DFT results

Within PBE+rVV10L, a (100)-oriented surface of RuNiGe2 (ruthenium nickel germanide) in P21 (14.3 Å slab) is found to have a work function of 4.48 eV.
Within PBEsol, the (010) surface of SnSi3CGe3 in Cm (3.8 Å film) is found to have an electron affinity (EA) of 4.30 eV.
Within PBE, half-Heusler LiZnAs in F-43m is found to have a volume per atom of 17.7 A^3/atom.
Within PBEsol, the point defect v_N^× in δ′-NbN in P63/mmc (36-atom supercell, Nb-rich conditions) is found to have a ΔE_f of 0.45 eV.
The (010) surface of TiGeO4 in Cmmm (16.3 Å film) was studied in PBEsol, where its calculated bandgap equals 0.88 eV.
The point defect Sn_In in GaAlIn2As3Sb in Pmm2 (1/8 substitution) was studied in BLYP (remark: doubtful: it includes the strain energy of another functional's geometry), where its substitution energy equals 0.90 eV.
The (10-10) surface of InAlO3 in P63/mmc (11.3 Å film) was studied in PBE0@PBE, where its electron affinity (EA) equals 3.56 eV.
The point defect Se_Sn^× (next to 6 Se) in MoSnS2Se2 in P3m1 (periodic cell with 36 atoms) was studied in r2SCAN+rVV10, where its DOS within ~0.4 eV of E_F equals 0.174 states/eV per atom.
A (110)-oriented surface of CoNiSi2 (cobalt nickel silicide) in Pmm2 (4.3 Å slab) was studied in LDA, where its work function equals 5.12 eV.
Within PBEsol, intermetallic Ir3Ru in Imm2 is found to have a DOS within ~0.4 eV of E_F of 1.059 states/eV per atom, a direction-averaged Drude plasma frequency of 8.075 eV, a ⟨ρλ⟩ (orientational average) of 4.557 10⁻¹⁶ Ω m² and a ΔH_mix from the P63/mmc end members Ru and Ir of -51.62 meV atom⁻¹.
Within PBEsol, intermetallic AuCuSn2(001) in Pnnm (6.4 Å slab) is found to have a specific surface energy of 0.94 J/m^2.
Within LDA, LaNi2P2 (lanthanum nickel phosphide) in I4/mmm is found to have a DOS within ~0.2 eV of E_F of 0.408 states/eV per atom.
Co substituting for Mn in half-Heusler MnPtSn in F-43m (1 in 8) was studied in PBEsol, where its DOS within ~0.4 eV of E_F equals 0.506 states/eV per atom, its spin polarization near E_F equals -5.45 %, its net spin magnetization integrated over the cell equals 27.42 μB and its largest single-site spin moment (m_max) equals 3.629 μB.
Si6C5Ge in P1 was studied in PBE, where its lattice parameter a equals 3.162 Å, its b lattice parameter equals 5.654 Å and its c-axis length equals 8.625 Å.
Pb2SnSe3 in P-3m1 was studied in LDA (remark: doubtful: it includes the strain energy of another functional's geometry), where its ΔE_f equals -0.46 eV per atom.
Zn4CdS4Se(11-20) in R3m (5.9 Å slab) was studied in PBEsol, where its E_vac − E_VBM equals 6.07 eV.
HfB2 (hafnium boride) in Cmmm was studied in RPBE, where its DOS within ~0.4 eV of E_F equals 0.092 states/eV per atom.
The point defect v_Te^× (3-fold site) in Sb2STe2 in R3m (periodic cell with 35 atoms) was studied in PBEsol0, where its calculated max. energy gap near E_F equals 0.728 eV and its calculated energy gap between occupied and unoccupied states equals 0.728 eV.
Within HSE06, the point defect v_Ga^× (site 1 of 3) in InGaP2 (indium gallium phosphide) in Cm (periodic cell with 36 atoms) (remark: doubtful) is found to have a net spin magnetization integrated over the cell of 3 μB.
Within r²SCAN, a (0001)-cut slab of intermetallic RuIr (~9 Å slab cut parallel to {0001} of the hexagonal parent structure, with Ag occupying the outermost Ir sites) is found to have a work function of 4.48 eV.
Mn2NiO3 in P-3m1 was studied in PBE, where its largest single-site spin moment (m_max) equals 3.950 μB.
A (110)-cut slab of CdO (cadmium oxide) (approximately 14 Å thick, with Mg on the outermost Cd sites) was studied in LDA, where its E_vac − E_VBM equals 5.44 eV.
tetragonal LaOCl(100) (12.4 Å slab) was studied in r²SCAN, where its average nearest-neighbor distance equals 2.574 Å, its film thickness t from the outermost nuclear positions equals 10.36 Å and its shortest interatomic distance equals 2.264 Å.
An isolated sheet of GeSb2Se2Te2 in R3m (layer number N = 1) was studied in PBE+rVV10L (remark: doubtful), where its E_vac − E_VBM equals 5.83 eV.
Within MACE-MPA-0 (machine-learned potential), AlGaNP in R3m is found to have a volume per atom of 15.9 A^3/atom.
Within r²SCAN, Ti3MoN2 in Imm2 is found to have a lattice parameter a of 4.171 Å, a b lattice parameter of 4.175 Å, a c-axis length of 8.592 Å, a density of 5.940 g/cm3, an average nearest-neighbor distance of 2.026 Å and a shortest interatomic distance of 1.983 Å.
The point defect C_N (site 1 of 5) in HfZr3TiN5 (hafnium zirconium titanium nitride) in R3m (doped with 6.67% carbon) was studied in r²SCAN, where its DOS within ~0.4 eV of E_F equals 0.334 states/eV per atom.
Within PBEsol, a (100)-oriented surface of In2Al3As5 (indium aluminum arsenide) in I-4m2 (4.1 Å slab) is found to have an electron affinity (EA) of 3.75 eV.
Within rev-vdW-DF2, Ge4SSe3 in Pmc21 is found to have a hole effective mass (harmonic mean over directions) of 0.370 m0.
rutile GeO2(100) (13.3 Å slab) was studied in HSE06@PBE, where its calculated bandgap equals 3.75 eV. When bulk GeO2 (rutile, P42/mnm) is measured, the band gap is 4.68 eV.
ZrHfCaSrO6 in I-4 was studied in PBEsol (remark: doubtful: it includes the strain energy of another functional's geometry), where its energy relative to the composition-weighted average of SrCaHf2O6 and SrCaZr2O6 in their I-42m forms equals 0.208 meV atom⁻¹.
Within PBEsol, TiSe (titanium selenide) in Pnma is found to have a DOS within ~0.2 eV of E_F of 0.544 states/eV per atom.